DFT results

FeAgSn4 (I4/mcm); r²SCAN; average atomic basin volume of iron from Bader analysis 14.3 Å³; average atomic basin volume of silver from Bader analysis 20.0 Å³; average atomic basin volume of tin from Bader analysis 24.0 Å³
Sc4IrPd2Ag (R-3m); r²SCAN; Sc 3d orbital occupancy per atom 1.8; E_F-referenced center of mass of the occupied Sc 3d partial DOS -2.42 eV; Ir 5d orbital occupancy per atom 8.1; E_F-referenced center of mass of the occupied Ir 5d partial DOS -2.99 eV; Pd 4d orbital occupancy per atom 9.3; E_F-referenced center of mass of the occupied Pd 4d partial DOS -3.63 eV
Mg2CoH4 (Cmcm); r²SCAN; magnitude of e²qQ/h at the Co site 18.0 MHz; highest nuclear quadrupole resonance frequency of cobalt 3.73 MHz
rhombohedral AlGa2Ni4Sc (R-3m, #166); r²SCAN; shear modulus μ 54.8 GPa; Young's modulus of elasticity 147 GPa; Poisson ratio 0.34; mass density 7.31 g/cc; incompressibility K 150 GPa; universal elastic anisotropy (A_U) 1.6
orthorhombic CrK3O4 (Fmm2, #42); r²SCAN+U; B/G 1.93; compressional wave velocity 4.63 km s⁻¹; transverse acoustic velocity 2.56 km s⁻¹; average acoustic velocity 2.86 km s⁻¹; Θ_D 329 K; amorphous limit of the lattice thermal conductivity 0.81 W m⁻¹ K⁻¹
hexagonal Ga5NiLa3 (P-62m, #189); r²SCAN; single-crystal elastic constant C11 86.4 GPa; single-crystal elastic constant C12 52.4 GPa; single-crystal elastic constant C13 51.2 GPa; single-crystal elastic constant C33 119 GPa; single-crystal elastic constant C44 54.9 GPa
Cs3UCl6 (P21/c); r²SCAN+U; VBM-referenced center of mass of the occupied Cl 3p partial DOS -3.98 eV
rhombohedral Cu9S5 (R-3m, #166); r²SCAN; average atomic basin volume of copper from Bader analysis 12.3 Å³; average atomic basin volume of sulfur from Bader analysis 19.0 Å³
rhombohedral CuBa (R-3m, #166); r²SCAN+rVV10; width of the photon-energy range with hyperbolic dispersion 0.00 eV; avg. Im ε_inter for λ from 800 to 2500 nm 26
hexagonal Sn3ZnHf5 (P6_3/mcm, #193); r²SCAN; reflectivity at 450 nm 44 %; reflectivity at 550 nm 49 %; reflectivity at 633 nm 46 %; reflectivity at 650 nm 46 %
Sr2NiPtAl4 (Amm2); r²SCAN; volume-specific absorption cross-section σ_abs/V of a small sphere in H₂O (400–700 nm) 25 μm²/μm³; volume-specific absorption cross-section σ_abs/V of a small sphere in H₂O (700–1350 nm) 6.9 μm²/μm³
orthorhombic CoCr5V6 (Immm, #71); r²SCAN; average atomic basin volume of vanadium from Bader analysis 11.1 Å³; average atomic basin volume of chromium from Bader analysis 13.5 Å³; average atomic basin volume of cobalt from Bader analysis 15.5 Å³
La2SnSe (I41/amd); r²SCAN+rVV10; imaginary dielectric function ε_2 (interband only) at 3 eV 8.4; imaginary dielectric function ε_2 (interband only) at 5 eV 8.0
orthorhombic C14H22N2Sn (Cmcm, #63); r²SCAN+rVV10; mean atomic volume 8.9 Å^3/atom
trigonal ThH2P2O6 (P-3m1, #164); r²SCAN+rVV10; Th 6d orbital occupancy per atom 1.4; VBM-referenced center of mass of the occupied Th 6d partial DOS -3.46 eV; Th 5f orbital occupancy per atom 0.6; VBM-referenced center of mass of the occupied Th 5f partial DOS -2.42 eV; H 1s orbital occupancy per atom 1.0; VBM-referenced center of mass of the occupied H 1s partial DOS -3.61 eV
CoAlSi (P21/m); r²SCAN; color coordinate L* 70; CIELAB a* 1; b* value 2; chroma C* 2
Cs2CeCd3F12 (R-3m); r²SCAN shifted to the HSE06 gap; E_onset (direct absorption, α = 1/μm) 4.14 eV; computed absorption onset relative to the band gap 1.17 eV; E_onset (direct absorption, α = 10/μm) 5.34 eV; α_direct at λ = 589 nm 0.00 per μm; η_max of an ideal 0.5 μm thick solar cell (direct transitions only) 0.2 %
SrZn2GaSn (I4mm), 119Sn Mössbauer spectrum; r²SCAN; Sn isomer shift relative to CaSnO3 or SnO2 1.87 mm/s; quadrupolar splitting for Sn -0.18 mm/s; electric field gradient (EFG) V_zz at tin nuclei 2.12 ×10²¹ V/m²; η_Q(Sn) 0.00
cubic PtSbP (P2_13, #198); r²SCAN; electric field gradient (EFG) V_zz at antimony nuclei 10.9 ×10²¹ V/m²; η_Q(Sb) 0.00; magnitude of e²qQ/h at the Sb site 143 MHz; highest nuclear quadrupole resonance frequency of antimony 42.8 MHz; electric field gradient (EFG) V_zz at phosphorus nuclei 1.49 ×10²¹ V/m²; η_Q(P) 0.00
tetragonal Pd2SrAs2 (I4/mmm, #139); r²SCAN; single-crystal elastic constant C11 152 GPa; single-crystal elastic constant C12 57.3 GPa; single-crystal elastic constant C13 47.2 GPa; single-crystal elastic constant C33 117 GPa; single-crystal elastic constant C44 18.5 GPa; single-crystal elastic constant C66 11.2 GPa
trigonal RhSF (P3m1, #156); r²SCAN+rVV10; Rh 4d orbital occupancy per atom 7.7; VBM-referenced center of mass of the occupied Rh 4d partial DOS -2.60 eV; S 3p orbital occupancy per atom 4.0; VBM-referenced center of mass of the occupied S 3p partial DOS -4.17 eV; F 2p orbital occupancy per atom 5.6; VBM-referenced center of mass of the occupied F 2p partial DOS -5.05 eV
monoclinic Zn3Ni2Ca4 (C2/m, #12); r²SCAN; single-crystal elastic constant C11 58.6 GPa; single-crystal elastic constant C12 38.7 GPa; single-crystal elastic constant C13 23.2 GPa; single-crystal elastic constant C22 78.7 GPa; single-crystal elastic constant C23 25.0 GPa; single-crystal elastic constant C33 62.1 GPa
monoclinic ZnRbBrCl2 (P2_1/m, #11); r²SCAN+rVV10; electron effective mass 0.44 mₑ
trigonal Zn6MgCa2 (P-3m1, #164); r²SCAN; width of the photon-energy range with hyperbolic dispersion 0.00 eV; avg. Im ε_inter for λ from 800 to 2500 nm 66